Calculated properties

* otherwise H-covered Si(001)-2×1, reaction SiHCl3(g) → SiCl3* + H* (dissociative adsorption) at the two atoms of one dimer (bare Si and bare Si), 2.36 nm² cell: transition-state theory on HSE06-D3(BJ)//r2SCAN+rVV10 (remark: r2SCAN+rVV10 missed its lab check on barriers) log10(rate/s⁻¹) per free site from the gas at 1 Torr, 400 °C 2.5, log10(rate/s⁻¹) per free site from the gas at 1 Torr, 600 °C 2.2, log10(rate/s⁻¹) per free site from the gas at 1 Torr, 800 °C 2.1, log10(rate/s⁻¹) per free site from the gas at 1 Torr, 1000 °C 2.1, lg(k/s⁻¹), adsorbed state → TS, at 400 °C 9.9, lg(k/s⁻¹), adsorbed state → TS, at 600 °C 10.3
* Si0.5Ge0.5(100)-(2×1), with one H on each dimer atom, etch step (*Si)SiF3 + HF(g) → *SiH + SiF4(g) (HF breaking the last Si-Si back bond; once the site has reacted with 2 HF), at the Si that starts bonded to F at 1.58, F at 1.59, F at 1.59 and Si at 2.33 Å, whose 2.33 Å bond breaks, 1.22 nm² cell: transition-state theory on HSE06-D3(BJ)//r2SCAN+rVV10 (remark: r2SCAN+rVV10 missed its lab check on barriers; one random arrangement of the alloy) log10(r/s⁻¹) for barrier crossing per vacant site from the gas at 1 Torr and 25 °C -19.0, log10(r/s⁻¹) for barrier crossing per vacant site from the gas at 1 Torr and 250 °C -9.6, log10(r/s⁻¹) for barrier crossing per vacant site from the gas at 1 Torr and 600 °C -4.5, log₁₀[k(25 °C)/s⁻¹] for reaction from the adsorbed complex -12.6, log₁₀[k(250 °C)/s⁻¹] for reaction from the adsorbed complex -2.0
* amorphous SiO2 slab with 4.1 Si-bound CH3 groups per nm² of surface, etch step (*O)2Si(CH3)2 + HCl(g) → (*O)2SiCl(CH3) + CH4(g) (HCl replacing CH3), Si site, starting coordination 2 O (1.64, 1.65 Å) + 2 C (1.84, 1.85 Å), rupture of the 1.84 Å bond, lateral cell area 1.45 nm²: transition-state theory on rev-vdW-DF2//r2SCAN+rVV10 (remark: r2SCAN+rVV10 missed its lab check on barriers; may include the release of crowding strain; one patch of a glass that a learned potential made; one site of one small amorphous model) log10(r/s⁻¹) for barrier crossing per vacant site from the gas at 1 Torr and 25 °C -23.5, log10(r/s⁻¹) for barrier crossing per vacant site from the gas at 1 Torr and 250 °C -12.4, log10(r/s⁻¹) for barrier crossing per vacant site from the gas at 1 Torr and 600 °C -6.4, log₁₀[k(25 °C)/s⁻¹] for reaction from the adsorbed complex -19.0, log₁₀[k(250 °C)/s⁻¹] for reaction from the adsorbed complex -6.0, log₁₀[k(600 °C)/s⁻¹] for reaction from the adsorbed complex 0.8
* β-Si3N4(0001) with surface group densities of 6.0 nm⁻² for OH and 6.0 nm⁻² for NH, etch step (*N)2(*NH)SiF + HF(g) → (*N)2SiF2···*NH2 (HF adding across the Si-N back bond (to *NH)), 1.50 nm² supercell: transition-state theory on HSE06-D3(BJ)//r2SCAN+rVV10 (remark: r2SCAN+rVV10 missed its lab check on barriers; the surface is metastable, as it has a lower form) log10(r/s⁻¹) for barrier crossing per vacant site from the gas at 1 Torr and 25 °C -13.3, log10(r/s⁻¹) for barrier crossing per vacant site from the gas at 1 Torr and 250 °C -6.6, log10(r/s⁻¹) for barrier crossing per vacant site from the gas at 1 Torr and 600 °C -3.0, log₁₀[k(25 °C)/s⁻¹] for reaction from the adsorbed complex -9.2, log₁₀[k(250 °C)/s⁻¹] for reaction from the adsorbed complex 0.0, log₁₀[k(600 °C)/s⁻¹] for reaction from the adsorbed complex 4.8